[transition-state theory on rev-vdW-DF2//r2SCAN+rVV10] α-cristobalite SiO2(101) with 4.9 single silanols per nm², etch step (*CH2)2(*O)SiF + HF(g) + NH3(g) → (*CH2)2SiF2 + *OH + NH3(g) (HF breaking the Si-O back bond, with NH3 as the proton's relay; CH2 in place of two of the site's O neighbours), 1.63 nm² cell (remark: r2SCAN+rVV10 missed its lab check on barriers): log10 of the rate constant of crossing the barrier in s⁻¹ (from the adsorbed state, 25 °C) = -19.0, log10 of the rate constant of crossing the barrier in s⁻¹ (from the adsorbed state, 250 °C) = -6.4, log10 of the rate constant of crossing the barrier in s⁻¹ (from the adsorbed state, 600 °C) = 0.3